Computed values

Calculations on the v_Si× defect in β-molybdenum disilicide in P6222 (27-atom cell, Mo-rich growth conditions) with PET-OMAD-S+D3(BJ) (machine-learned potential) yield an E_f of 0.80 eV.

With PET-OMAD-S+D3(BJ) (machine-learned potential), we obtain for a neutral Ag vacancy in Ca3Ag3P2As in P31m (27-atom cell, from the pure elements) an E_f of 0.72 eV.

With SevenNet-l3i5 (machine-learned potential), we obtain for a neutral Rb vacancy in RbCaF3 in Pm-3m (40-atom cell, from the pure elements) (remark: doubtful: the cell's symmetry or starting geometry may have kept it from a lower structure) an E_f of 4.79 eV.

Calculations on the v_N× defect (next to 1 Al and 5 Sc) in monoclinic ordered Sc0.6Ga0.2Al0.2N in Cm (30-atom simulation cell, with respect to the elemental phases) with DFT (r2SCAN) yield an E_f of 4.31 eV.